According to HSE06 ΔSCF on r²SCAN+rVV10 geometries, a Hf atom (in Cl3Hf; bonded to 3 Cl, and to O of the surface) of the adsorbed product of the step O-H* + HfCl4 → O-HfCl3* + HCl on β-Si3N4(0001) with 6.0 OH and 6.0 NH per nm² (coverage 0.67 per nm²) (remark: not checked against measurements; the surface is metastable, as it has a lower form; the product may have lower forms; less sure, as electrons probably drifted into a level that the hole pulls down; less sure for a transition metal in a compound) has a Hf 4f7/2 chemical shift referenced to the hafnium atom bonded to 4 Cl in the free HfCl$_{4}$ molecule of -0.85 eV.
According to r²SCAN ΔSCF on r²SCAN+rVV10 geometries, a Hf atom (in Cl3Hf; bonded to 3 Cl, and to O of the surface) of the adsorbed product of the step O-H* + HfCl4 → O-HfCl3* + HCl on α-cristobalite SiO2(101) with 2.4 OSiMe3 and 2.4 OH per nm² (coverage 0.61 per nm²) (remark: not checked against measurements; one of several forms of this termination; the product may have lower forms; less sure for a transition metal in a compound) has a Hf 4f7/2 chemical shift referenced to the hafnium atom bonded to 4 Cl in the free HfCl$_{4}$ molecule of -1.51 eV, an initial-state term of ΔE$_{B}$(Hf 4f7/2) relative to Hf attached to 4 Cl in HfCl$_{4}$ gas of -0.72 eV and a Hf 4f7/2 final-state shift (screening part only) vs. Hf bonded to 4 Cl in HfCl$_{4}$(g) of -0.79 eV.
At the HSE06 ΔSCF on r²SCAN+rVV10 geometries level, a surface Hf atom (bonded to 4 F and 4 O; 2.2 Å below the adsorbate-free surface's top heavy atom) beside reacted AlMe3 (split into CH3Al (on F) and C2H6 (with no bond to the surface)) on fluorinated monoclinic HfO$_{2}$($\bar{1}$11) with a surface F density of 18.3 × 10¹⁴ cm⁻² (coverage 0.76 per nm²) (remark: its lab check passed, but had no case like this; the surface is metastable, as it has a lower form; other products may be lower; less sure, as electrons probably drifted into a level that the hole pulls down; less sure for a transition metal in a compound) shows a ΔE$_{B}$(Hf 4f7/2) relative to the substrate line of 0.96 eV.
At the r²SCAN ΔSCF on r²SCAN+rVV10 geometries level, a Hf atom (in ClHf; bonded to Cl, and to 3 O of the surface) of the adsorbed product of the step O-H* + (O)2HfCl2* → (O)3HfCl* + HCl (earlier: HfCl4 binds at O-H and loses Cl as HCl, then the grafted group loses Cl as HCl to another O-H) on hydroxyl-terminated α-Al$_{2}$O$_{3}$(0001) at a bridging OH coverage of 15.3 nm⁻² (coverage 0.73 per nm²) (remark: not checked against measurements; the product may have lower forms; less sure for a transition metal in a compound) shows a Hf 4f7/2 chemical shift referenced to the hafnium atom bonded to 4 Cl in the free HfCl$_{4}$ molecule of -4.09 eV, an initial-state term of ΔE$_{B}$(Hf 4f7/2) relative to Hf attached to 4 Cl in HfCl$_{4}$ gas of -3.43 eV and a Hf 4f7/2 final-state shift (screening part only) vs. Hf bonded to 4 Cl in HfCl$_{4}$(g) of -0.66 eV.
At the RPBE ΔSCF on r²SCAN+rVV10 geometries level, a Hf atom (bonded to 4 Br, and to W of the surface) of intact adsorbed HfBr4 on W(110) (clean surface) (coverage 0.88 per nm²) (remark: not checked against measurements; at best metastable, as a reacted form is lower; less sure for a transition metal in a compound) shows a Hf 4f7/2 BE shift from Hf with 4 bonded Br neighbors in HfBr$_{4}$ vapor (WF of the adsorbate-free surface added) of -3.57 eV.
At the PBEsol ΔSCF on r²SCAN+rVV10 geometries level, a Hf atom (in Cl3Hf; bonded to 3 Cl, and to 3 N of the surface) of the adsorbed product of the step N-H* + HfCl4 → N-HfCl3* + HCl on θ-TaN(0001), with a full layer of NH in the places of the next N (coverage 1.12 per nm²) (remark: not checked against measurements; an idealized termination; the slab is probably too thin, so it may be 0.4 eV off; the product may have lower forms; less sure for a transition metal in a compound) shows a Hf 4f7/2 BE shift from Hf with 4 bonded Cl neighbors in HfCl$_{4}$ vapor (WF of the adsorbate-free surface added) of -5.67 eV.